When the aqueous cleavage of the Si-Si bond of SiH(OSiH3)2-SiH3 (a cluster model of silicon's native oxide) by HF (3 further explicit waters, etchant at 1 mol/L, associative path) is calculated with ωB97M-V/SMD//B3LYP-D4 (remark: this method missed its lab check; in ωB97M-V/SMD it lies below a neighboring minimum, so is no barrier from that side), the ΔG(TS3, 2 H transfers) vs. separated reactants at 25 °C is 61.1 kJ/mol.
We ran optB88-vdW//rev-vdW-DF2 on CHC on Ir(211) (surface cell area 1.09 nm²) (remark: at best metastable in rev-vdW-DF2) and found that its mean energy of formation per adsorbate from CH4(g) and H2(g) at 10.1 per nm² is 3.00 eV.
We ran optB88-vdW//rev-vdW-DF2 on the surface reaction SiHF* → SiF* + H* on the Si-terminated PtSi(011) surface (axes b < a < c) (remark: the same calculation in rev-vdW-DF2 missed its lab check; the barrier may be too low, as DFT didn't follow the whole path) and found that its forward barrier E_a,fwd, referenced to the adsorbed reactant is 0.53 eV.
We ran PBEsol on the band of the O-H stretch of weakly hydrogen-bonded OH bonded to Al (the higher in wavenumber of 2 such; one mode per cell) on AlN(0001), with OH on three in four of the top Al atoms and H2O on the rest (1.0 nm² cell) (remark: not checked against measurements; the slab has an unscreened polarization field) and found that its out-of-plane IR intensity per cell is 7.3 km/mol.
We ran harmonic transition-state theory on r2SCAN+rVV10//rev-vdW-DF2 on CH2C(C)C(C)CH* dissociation into CH2CC* and CHCC* on Ru(10-11) (remark: the same calculation in rev-vdW-DF2 missed its lab check on barriers) and found that its log₁₀ of the forward rate constant k_f (s⁻¹) at 200 °C is 4.9, its log₁₀ of the forward rate constant k_f (s⁻¹) at 300 °C is 6.4, its log₁₀ of the forward rate constant k_f (s⁻¹) at 400 °C is 7.5 and its log10 of the backward rate constant in site⁻¹ s⁻¹ at 300 °C and unit coverages is 2.5.
We ran PBE0-D3(BJ)/SMD//B3LYP-D4 with no outer waters on the aqueous conversion of [Pb(OH)2(H2O)2] (distorted seesaw, singlet) to [Pb(OH)2(H2O)] (trigonal pyramidal, singlet) (stoichiometry completed with H₂O(l)) (remark: not checked against measurements) and found that its ΔG⦵ at 25 °C is -7.4 kJ/mol.
When surface decomposition of SiHI2* to SiI2* + H* on the Si termination of TiSi2(111) in the C54 phase is calculated with rev-vdW-DF2 (remark: not checked against measurements), the reaction energy with each species adsorbed separately is -0.09 eV.
We ran binary-encounter-Bethe (BEB) theory on Hartree-Fock orbitals with an ωB97M-V threshold on gaseous Ti(C5Me5)(OMe)2 (name: dimethoxo(pentamethylcyclopentadienyl)titanium) (remark: not checked against measurements; Hartree-Fock's electronic state may differ from DFT's) and found that its total electron ionization cross section at 8 eV is 0.708 Å², its total electron ionization cross section at 10 eV is 1.70 Å², its total electron ionization cross section at 12 eV is 2.84 Å², its total electron ionization cross section at 15 eV is 5.48 Å², its total electron ionization cross section at 20 eV is 12.7 Å² and its total electron ionization cross section at 30 eV is 23.9 Å².
When Sb at the N position in β-silicon nitride (charge +2, on the N site with 3 Si at 1.73 Å, atom: Si with 3 N at 1.69 to 1.70 Å and 1 Sb at 2.36 Å, 2.4 Å from the defect) is calculated with HSE06 ΔSCF on r2SCAN geometries (remark: such values missed their lab check; the frozen core may make Si's shifts 10 to 20% too large), the ΔE_B(Si 2p) relative to the perfect crystal is 0.73 eV.
When HCl on the α-cristobalite SiO2(101) facet with 4.9 Cl atoms per nm² (coverage 0.61 × 10¹⁴ cm⁻², molecular state) is calculated with ωB97M-V//r2SCAN+rVV10 (remark: not checked against measurements), the electronic adsorption energy ΔE_ads, exothermic negative is -0.19 eV.
When an antipolar Pbca Hf0.5Zr0.5O2 (100) slab in vacuum (6 cation layers) (layered order with alternate Hf and Zr planes, 10.0 × 5.2 × 5.1 Å reference cell for indices, -1.5% biaxial lattice strain, no surface passivation) is calculated with LDA on r2SCAN+rVV10 geometries (remark: not checked against measurements), the specific surface energy (mean of both faces, relative to the equally strained crystal) is 2.2 J m⁻², the energy difference ΔE relative to the undeformed monoclinic (P21/c) bulk crystal is 623.3 meV per cation, the bulk energy change from the unstrained monoclinic (P21/c) phase to the parent crystal at the slab's strain is 24.4 meV per cation and the absolute difference in E_vac between the top and bottom surfaces is 0.32 eV.
When an O atom (in C5O5W; bonded to C; O-C 1.15 Å; one of 3 alike) of reacted W(CO)6 (split into C5O5W (on Si) and CO (on Si)) on bare Si(100) p(2×2) surface with tilted dimers (adsorption density 0.85 nm⁻²) is calculated with r2SCAN on r2SCAN+rVV10 geometries (remark: other products may be lower), the ground-state q_Bader(O) is -1.17 e, the Bader charge of O with the core hole (hole charge included) is -0.72 e, the Bader electron gain ΔN of the adsorbate in response to core ionization (overestimates the transferred charge) is 0.29 and the initial-state O 1s CLS range over like atoms (max − min) is 0.35 eV.
When a Zn atom (bonded to 4 O; 2.56 Å from the defect) at interstitial H (charge -1; as a hydroxyl; nearest metals Zn at 2.5 Å, Zn at 2.6 Å, In at 2.7 Å, Ga at 3.0 Å and Zn at 3.0 Å) in amorphous In-Ga-Zn oxide (In:Ga:Zn = 1:3:6) is calculated with r2SCAN (remark: not checked against measurements; a learned potential made the glass; it may ionize in a larger cell; metals trap two of the electrons, and in HSE06 such forms are almost never as stable as charge +1; includes a lasting rearrangement of the glass; without the cell's charged background, about 0.2 eV higher per unit of positive charge; with the core hole its sign may differ), the initial-state Zn 1s core-level shift (CLS) from the mean Zn binding energy in the defect-free film is -0.18 eV and the initial-state ΔBE(Zn 1s) vs. the same atom without the defect is -0.09 eV.
We ran DD-r2SCAN on Mn at the Hf position in baddeleyite-type hafnium dioxide (total magnetization (μB): 4 for q = -1, 5 for q = -2) and found that its (-1/-2) double acceptor level above the valence band is 3.15 eV and its (-1/-2) double acceptor level below the conduction band is 3.43 eV.
We ran RPBE ΔSCF on r2SCAN+rVV10 geometries on a C atom (bonded to 3 H and O; C-O 1.40 Å; one of 2 alike) of intact adsorbed Hf(OMe)4 on O(2×1)/Mo(110) with threefold-hollow adsorption at θ_O = 0.5 (adsorption density 0.89 nm⁻²) (remark: its lab check passed, but had no case like this; the hole is probably overscreened in this small cell) and found that its C 1s core-level binding energy relative to E_F (calibrated against one experimental peak) is 286.54 eV.
We ran r2SCAN+rVV10 on Ruddlesden-Popper-type Sr3Ti2O7 ((001) layer biaxially strained by 0%, I4/mmm space group) (remark: not checked against measurements) and found that its strain energy with respect to the stress-free structure is 0.0 meV per formula unit and its average biaxial stress (+ tensile, − compressive) is 0.0 GPa.
When gaseous CuF⁺ (doublet, cation of: copper monofluoride) is calculated with ωB97X-D3(BJ), the Cu–F separation is 1.695 Å.
When the gas-phase dissociative electron attachment e⁻ + ReO3Me → ReO3 + CH3⁻ is calculated with r2SCAN-D4//ωB97X-D3(BJ) (remark: not checked against measurements), the thermodynamic threshold (T = 0 K) is 3.53 eV.
When interstitial Si in PZT 50/50 [R3m, #160] is calculated with r2SCAN with HSE06 band edges (remark: a lower state may be missing), the ZPL (h⁺ capture at q = +2) is 2.73 eV, the structural relaxation energy after a defect of charge +2 captures a hole is 1.72 eV and the photoluminescence linewidth at 300 K for recombination of a valence-band hole with the defect in charge state +2 is 0.75 eV.
We ran LAK on r2SCAN geometries on an O atom (bonded to 1 In and 3 Zn; 3.86 Å from the defect) at an O vacancy holding one H (charge +1; as H on metal; the missing O was bonded to 1 In and 3 Zn; nearest metals Zn at 1.9 Å, Zn at 1.9 Å, Zn at 2.3 Å, In at 2.4 Å and Ga at 3.6 Å) in InGaZnO4 quenched into the amorphous state at 270 K ps⁻¹ (remark: such values missed their lab check; a learned potential made the glass) and found that its nuclear quadrupole coupling constant C_Q of ¹⁷O is 2.48 MHz.
When the reaction BiH3(g) + e⁻ → BiH2⁻(g) + H(g) is calculated with B2GP-PLYP-D3(BJ)//ωB97X-D3(BJ) (remark: not checked against measurements), the thermodynamic threshold (T = 0 K) is 1.17 eV.
We ran ωB97M-V/C-PCM//B3LYP-D4 on the aqueous cleavage of the Si-H bond of Si(OSiH3)3-H (a cluster model of silicon's native oxide) by HF with HCl (explicit solvation by 3 extra waters, 1 molar etchant in preassociated form, associative channel) (remark: this method missed its lab check) and found that its ΔG(separated reactants → reactant complex) at 25 °C is 37.9 kJ/mol, its free energy of activation from the separated reactants to the first transition state at 25 °C (Si–F bond formation with 3 hydrogen transfers) is 78.6 kJ/mol, its Gibbs free energy of the intermediate (adduct) relative to the separated reactants at 25 °C is 46.1 kJ/mol, its ΔG_TS2 (Si-H breaking + H transfer, T = 25 °C, relative to the free reactants) is 93.9 kJ/mol and its Gibbs energy ΔG of the post-reactive complex relative to the reactants at infinite separation (25 °C) is -78.2 kJ/mol.
We ran HSE06 on polar orthorhombic (Pca21) ZrO2 with Al on 6.25% of the cation sites, compensating vacancies on 1.56% of the O sites and uncompensated vacancies on 3.12% of the O sites (stress-free, one quasi-random Zr30Al2O61 cell) (remark: not checked against measurements) and found that its a-axis length is 5.241 Å, its b lattice parameter is 5.031 Å and its c is 5.046 Å.
When an O atom (bonded to 1 In and 3 Zn at 1.98 to 2.20 Å) in a-InGaZnO (In:Ga:Zn = 3:1:2) (melt-quench model no. 3, without defects) is calculated with r2SCAN with semicore states (remark: such values missed their lab check; a learned potential made the glass), the nuclear quadrupole coupling constant C_Q of ¹⁷O is -3.15 MHz.
When the reaction IrCp(CO)2* + H* → Ir(CO)2* + CpH* on Si-terminated IrSi(011) (axes b < a < c) is calculated with optB88-vdW//rev-vdW-DF2 (remark: this method puts whole depositions too far uphill), the reaction energy with each species adsorbed separately is -1.51 eV.
When a surface Ti atom (bonded to 2 O and 3 N, and to O of the adsorbate; 1.2 Å below the adsorbate-free surface's top heavy atom; one of 2 alike) beside reacted O3 (split into O (on Ti) and O2 (on Ti)) on O/TiN(111) (1 ML in bulk-continuation N sites, 1/3 of the O present as OH) (adsorption density 1.08 nm⁻²) is calculated with r2SCAN on r2SCAN+rVV10 geometries (remark: an idealized termination; other products may be lower), the ground-state q_Bader(Ti) is 1.99 e and the Bader charge of Ti with the core hole (hole charge included) is 1.62 e.
When atomic F adsorbed on fluorinated α-Al2O3(0001), with 15.3 bridging F per nm² (0.73/nm² coverage) is calculated with r2SCAN+rVV10 (remark: the gap nearly closes, so it's sensitive to the cell and method; a bond of the surface opens), the shortest F(adsorbate)-Al(surface) bond length is 1.62 Å.
We ran r2SCAN ΔSCF on an O atom (neighbours Zn at 2.05 Å (which has 4 O), In at 2.13 Å (5 O), In at 2.13 Å (5 O), In at 2.14 Å (6 O); 2.67 Å from the defect) at an O vacancy (charge 0; the missing O was bonded to 3 In and 1 Zn; nearest metals Zn at 1.9 Å, In at 2.1 Å, In at 2.2 Å, In at 2.7 Å and Zn at 3.3 Å) in amorphous In-Zn oxide (In:Zn = 1:1) (remark: not checked against measurements; a learned potential made the glass; the structure isn't a minimum in HSE06; it may ionize in a larger cell) and found that its oxygen 1s core-level binding energy minus its mean value in the film without defects is 0.00 eV.
When the gas-phase reaction Al(iBu)3 → AlH(iBu)2 + Me2C=CH2 is calculated with CCSD(T)//PBE0-D3(BJ) (remark: the same calculation in ωB97M-V missed its lab check), the enthalpy of activation, ΔH‡, at T = 298 K for one step is 109.7 kJ/mol.
When a surface S atom (bonded to 3 Zn; level with the surface's top heavy atom; one of 6 alike) of bare zinc-blende ZnS(110) is calculated with r2SCAN+rVV10, the minimum S–Zn bond length is 2.25 Å and the length of the longest sulfur–zinc bond is 2.31 Å.
When an ordered monolayer of the thiol C6H6S (R-SH → RS* + ½ H2, R = phenyl) on bare W(110) (4.72 molecules per nm², 2 per cell) is calculated with rev-vdW-DF2, the mean molecule–substrate bond count is 3 per molecule and the avg. bond length, adsorbate S to substrate W is 2.45 Å.
When HfO2 with the monoclinic P21/c structure and dual cation substitution by In (3.12%) and Nb (3.12%) (zero stress, one Hf30InNbO64 special quasirandom structure (SQS)) is calculated with r2SCAN+rVV10, the average Born effective charge of In is 3.66 e, the average Born effective charge of Hf is 5.15 e, the average Born effective charge of Nb is 6.12 e and the average Born effective charge of O is -2.57 e.